Calculated properties

We ran HSE06 on r2SCAN geometries on a Ga atom (bonded to 4 O; to 5 O without the defect; 3.40 Å from the defect) at interstitial H (charge -1; as H on metal; nearest metals In at 1.7 Å, Ga at 1.8 Å, Ga at 2.5 Å, Zn at 3.1 Å and Ga at 3.4 Å) in non-crystalline In–Ga–Zn oxide with [In]:[Ga]:[Zn] = 1:2:1 (remark: such values missed their lab check; a learned potential made the glass; usually not the lowest form at this charge; includes a lasting rearrangement of the glass) and found that its ⁷¹Ga C_Q is 19.0 MHz.
We ran r2SCAN meta-GGA on a Ga atom (bonded to 4 O; 2.74 Å from the defect) at an O vacancy (charge +2; the missing O was bonded to 3 Ga; nearest metals Ga at 2.1 Å, Ga at 2.6 Å, Ga at 2.7 Å, Ga at 2.9 Å and Ga at 3.8 Å) in a-GaZnO (Ga:Zn = 5:1) (remark: such values missed their lab check; a learned potential made the glass; includes a lasting rearrangement of the glass) and found that its ⁷¹Ga C_Q is 8.6 MHz and its asymmetry η_Q of the quadrupole coupling tensor is 0.55.
When a Ga atom (neighbours O at 1.81, 1.95 and 1.96 Å; H at 1.54 Å; nearest metal Ga at 3.11 Å; 1.54 Å from the defect) at an O vacancy holding one H (charge -1; as H on metal; the missing O was bonded to 3 Ga; nearest metals Ga at 1.9 Å, Ga at 2.2 Å, Ga at 2.5 Å, Ga at 2.5 Å and Ga at 2.9 Å) in amorphous In-Ga oxide (In:Ga = 1:2) is calculated with r2SCAN meta-GGA (remark: such values missed their lab check; a learned potential made the glass; metals trap two of the electrons, and in HSE06 such forms are almost never as stable as charge +1; includes a lasting rearrangement of the glass), the ⁷¹Ga C_Q is -38.8 MHz and the asymmetry η_Q of the quadrupole coupling tensor is 0.40.
When a Ga atom (with a share of the trapped electrons; neighbours O at 1.87, 1.90 and 1.93 Å; nearest metal Zn at 2.43 Å; 4.28 Å from the defect) at an O vacancy holding one H (charge -1; as H on metal; the missing O was bonded to 1 Ga and 3 Zn; nearest metals Zn at 1.7 Å, Zn at 1.9 Å, Ga at 2.2 Å, Zn at 2.6 Å and Ga at 3.2 Å) in a-GaZnO (Ga:Zn = 1:1) is calculated with HSE06 on r2SCAN geometries (remark: such values missed their lab check; a learned potential made the glass; metals trap two of the electrons), the ⁷¹Ga C_Q is -24.1 MHz and the asymmetry η_Q of the quadrupole coupling tensor is 0.49.
We ran HSE06 on r2SCAN geometries on a Ga atom (bonded to 4 O; to 5 O without the defect; 2.40 Å from the defect) at an O vacancy (charge 0; the missing O was bonded to 3 Ga and 1 Zn; nearest metals Ga at 1.4 Å, Ga at 1.8 Å, Ga at 2.4 Å, Zn at 2.5 Å and Ga at 3.7 Å) in non-crystalline In–Ga–Zn oxide with [In]:[Ga]:[Zn] = 1:4:1 (remark: such values missed their lab check; a learned potential made the glass) and found that its ⁷¹Ga C_Q is -16.6 MHz.
When a Ga atom (bonded to 4 O; 2.24 Å from the defect) at interstitial H (charge -1; as H on metal; nearest metals Ga at 1.7 Å, Zn at 1.8 Å, Ga at 2.2 Å, Zn at 3.0 Å and Ga at 3.1 Å) in a-GaZnO (Ga:Zn = 2:1) is calculated with LAK on r2SCAN geometries (remark: such values missed their lab check; a learned potential made the glass; usually not the lowest form at this charge), the ⁷¹Ga C_Q is -14.2 MHz.
When a Ga atom (bonded to 4 O; 3.60 Å from the defect) at an O vacancy (charge 0; the missing O was bonded to 3 In; nearest metals In at 1.4 Å, In at 2.1 Å, In at 2.2 Å, Ga at 3.1 Å and Zn at 3.3 Å) in non-crystalline In–Ga–Zn oxide with [In]:[Ga]:[Zn] = 2:3:1 is calculated with HSE06 on r2SCAN geometries (remark: such values missed their lab check; a learned potential made the glass), the ⁷¹Ga C_Q is -14.3 MHz.
We ran HSE06 on r2SCAN geometries on a Ga atom (bonded to 5 O; 3.40 Å from the defect) at interstitial H (charge -1; as a hydroxyl; nearest metals Ga at 2.3 Å, Ga at 2.8 Å, Ga at 2.8 Å, Ga at 2.8 Å and Ga at 3.2 Å) in a-InGaO (In:Ga = 1:5) (remark: such values missed their lab check; a learned potential made the glass; the structure isn't a minimum in HSE06; metals trap two of the electrons, and in HSE06 such forms are almost never as stable as charge +1) and found that its ⁷¹Ga C_Q is 15.9 MHz.
We ran HSE06 on r2SCAN geometries on a Ga atom (bonded to 4 O; 3.48 Å from the defect) at an O vacancy with one H 2.8 Å away (charge -1; as H on metal; the missing O was bonded to 3 Ga; the metals nearest to the vacant site are Ga at 1.5 Å, Ga at 1.6 Å, Ga at 2.5 Å, Zn at 3.3 Å and Zn at 3.7 Å) in a-GaZnO (Ga:Zn = 1:2) (remark: such values missed their lab check; a learned potential made the glass; metals trap two of the electrons, and in HSE06 such forms are almost never as stable as charge +1) and found that its ⁷¹Ga C_Q is 11.7 MHz.
We ran HSE06 on r2SCAN geometries on a Ga atom (bonded to 4 O; 3.40 Å from the defect) at an O vacancy with one H 3.9 Å away (charge -1; as H on metal; the missing O was bonded to 2 Ga and 1 Zn; the metals nearest to the vacant site are Zn at 1.2 Å, Ga at 1.8 Å, Ga at 2.2 Å, Zn at 3.1 Å and Zn at 3.6 Å) in non-crystalline In–Ga–Zn oxide with [In]:[Ga]:[Zn] = 1:3:2 (remark: such values missed their lab check; a learned potential made the glass; metals trap two of the electrons, and in HSE06 such forms are almost never as stable as charge +1; includes a lasting rearrangement of the glass) and found that its ⁷¹Ga C_Q is 12.1 MHz.
When a Ga atom (with a share of the trapped electrons; neighbours O at 1.87, 1.89 and 1.92 Å; nearest metal Ga at 2.46 Å; 1.53 Å from the defect) at an O vacancy (charge 0; the missing O was bonded to 3 Ga; nearest metals Ga at 1.4 Å, Ga at 1.5 Å, Ga at 2.8 Å, Ga at 3.2 Å and Ga at 3.3 Å) in amorphous Ga2O3 is calculated with r2SCAN meta-GGA (remark: such values missed their lab check; a learned potential made the glass), the ⁷¹Ga C_Q is 15.7 MHz and the asymmetry η_Q of the quadrupole coupling tensor is 0.68.
When a Ga atom (bonded to 4 O; 3.72 Å from the defect) at interstitial H (charge -1; as a hydroxyl; nearest metals Ga at 2.3 Å, Zn at 2.6 Å, In at 2.7 Å, Ga at 2.7 Å and Ga at 3.0 Å) in non-crystalline In–Ga–Zn oxide with [In]:[Ga]:[Zn] = 3:2:1 is calculated with LAK on r2SCAN geometries (remark: such values missed their lab check; a learned potential made the glass; it may ionize in a larger cell; metals trap two of the electrons, and in HSE06 such forms are almost never as stable as charge +1), the ⁷¹Ga C_Q is 23.9 MHz.
We ran HSE06 on r2SCAN geometries on a Ga atom (bonded to 4 O; 3.74 Å from the defect) at an O vacancy with one H 2.7 Å away (charge -1; as H on metal; the missing O was bonded to 1 In and 3 Zn; the metals nearest to the vacant site are In at 1.4 Å, Zn at 2.2 Å, Zn at 2.4 Å, Zn at 3.0 Å and In at 3.2 Å) in amorphous InGaZnO4 (remark: such values missed their lab check; a learned potential made the glass; metals trap two of the electrons, and in HSE06 such forms are almost never as stable as charge +1; includes a lasting rearrangement of the glass) and found that its ⁷¹Ga C_Q is -22.4 MHz.
We ran r2SCAN meta-GGA on a Ga atom (bonded to 5 O at 1.89 to 2.19 Å) in amorphous In-Ga oxide (In:Ga = 1:1) (defect-free, quenched sample 8) (remark: such values missed their lab check; a learned potential made the glass) and found that its ⁷¹Ga C_Q is -20.2 MHz and its asymmetry η_Q of the quadrupole coupling tensor is 0.34.